Computed values

compound, space group, system, method, remark, surface energy σ [J/m2]
(100) In₅P₂AsSb₂ surface, #44, t_film = 6.5 Å, DFT-r2SCAN, -, 0.57
Al5P3As2, C2, "(100) surface, 17.6 Å film", DFT-PBEsol, -, 1.45
(110) Ru₂CoCuAl₂ surface, #123, t_film = 8.2 Å, r2SCAN+rVV10, -, 2.51
(100) Ni₅Zn₂As surface, #139, t_film = 9.0 Å, HSE12s, doubtful: it includes the strain energy of another functional's geometry, 1.55